MnFe2Ni2 (P4/mmm, No. 123), Cr on the Fe site (next to 4 Fe, 4 Mn and 4 Ni), 25% Cr by r2SCAN meta-GGA (remark: doubtful) => DOS near EF (about ±0.4 eV) 0.750 states/eV per atom, DOS spin polarization near EF -34.09 %, net spin magnetisation per cell 17.1 μB, maximum atom-resolved spin moment 3.641 μB
Hf4Mn (I4/m), (110) surface, 10.9 Å film by MS-B86bl => work function 3.55 eV
TiPt2CuAl2 (P2/m), Fe substituting for Pt (12-fold site), 1 in 12 by SOGGA => DOS near EF (about ±0.4 eV) 0.504 states/eV per atom, DOS spin polarization near EF -13.83 %, maximum atom-resolved spin moment 2.372 μB
ScSbO4 (P21/c) by MACE-MPA-0 (machine-learned potential) => V/N 12.2 A^3/atom
Y4PdZn2Al, film with its surfaces parallel to the (10-10) planes, about 7 Å thick ({211} on the underlying cubic axes) by SG4 => work function 3.16 eV
ScCo6Ge4Si2 (P6/mmm), (10-11) surface, 11.2 Å film by DFT-LDA => DOS near EF (about ±0.2 eV) 0.690 states/eV per atom
Al4NPAs2 (Pmm2, No. 25), neutral As-on-Al antisite defect (next to 1 N), 32-atom cell by r2SCAN meta-GGA => maximum host-atom displacement Δr_max 0.529 Å
In2ZrTe3 (C2/m), (010) surface, 6.4 Å film by HSEsol (remark: doubtful: it includes the strain energy of another functional's geometry) => specific surface energy 0.60 J/m²
SrRh2SiAs(100) surface (I4mm, No. 107), 6.2 Å film by HSE06 hybrid DFT => DOS near EF (about ±0.2 eV) 0.333 states/eV per atom
Mg2Ru2Sn (P4/mbm) by rev-vdW-DF2 => DOS near EF (about ±0.2 eV) 0.897 states/eV per atom
Ni2In5Au3Ag2 (Imm2, No. 44) by r2SCAN meta-GGA => E_form -0.06 eV/atom
SrRuP2O8 (C2/m, No. 12), As on the P site, 1 in 6 by r²SCAN+D3(BJ)-ATM => net spin magnetisation per cell 6 μB, maximum atom-resolved spin moment 1.254 μB
In4Al4P5Sb3 (Pm, No. 6) by HSE06 hybrid DFT => calculated largest energy gap near the Fermi level 0.852 eV, calculated energy separation between the highest filled and lowest empty states 0.852 eV
RhSbSe4 (C2/m, No. 12), nanosheet, 3 layers by r²SCAN+D3(BJ) => cleavage energy Ecl 0.40 J/m²
TaMo3S7Te (P3m1, No. 156), neutral Mo self-interstitial, 36-atom cell, from the pure elements by rVV10 => energy of formation 2.77 eV
Nb7Ir6 (R-3m, No. 166) by PET-OMAD-S (machine-learned potential) => bulk modulus 246 GPa
TaSn2Se6 (C2/m, No. 12), nanosheet, 2 layers by rVV10 (remark: doubtful: the cells may differ in a second way, such as a distortion that only some of them made, so their differences needn't come from the stated change) => DOS near EF (about ±0.2 eV) 0.241 states/eV per atom
SrLaFeSnO6 (Pc, No. 7), neutral vacancy on the O sublattice (site 4 of 6), 40-atom cell by WC (remark: not the ground state) => net spin magnetisation per cell 20 μB, maximum atom-resolved spin moment 3.997 μB
SbVO4(001) surface (P2_1/c, No. 14), 7.7 Å film by DFT (PBEsol) (remark: not the ground state) => magnetic moment per atom 0.11 Bohr magnetons per atom
MnFe2PtNi12 (I4/mmm), neutral N interstitial, 32-atom cell by r2SCAN meta-GGA => DOS near EF (about ±0.4 eV) 0.751 states/eV per atom, DOS spin polarization near EF -55.15 %, net spin magnetisation per cell 36.26 μB, maximum atom-resolved spin moment 3.737 μB
Ir2Pt2Ni (C2/m, No. 12) by SevenNet-l3i5 (machine-learned potential) => GH 82.98 GPa, E_Hill 223.0 GPa, highest Gamma-point phonon wavenumber of the calculated cell 247.3 cm^-1, enthalpy of mixing ΔH_mix from the R-3m end members Ir4Ni and Pt4Ni 42.06 meV atom⁻¹, Poisson's ratio (Voigt–Reuss–Hill average) 0.344, longitudinal wave speed cL in a polycrystal 4.263 km/s
HfZr4Zn3 (P4/mmm, No. 123), Nb on the Zr site (next to 4 Hf, 4 Zn and 4 Zr), 1 in 16 by HSE06 hybrid DFT => DOS near EF (about ±0.4 eV) 0.594 states/eV per atom
BaAuIn3(100) surface (I4mm, No. 107), 9.5 Å film by DFT (PBEsol) => DOS near EF (about ±0.2 eV) 0.593 states/eV per atom
Heusler MnCo2Ge, Cr on the Mn site, 12.5% Cr by PBEsol+DMFT => max. long-lived d moment (PM state) 3.377 μB, largest instantaneous d-shell magnetic moment 3.563 μB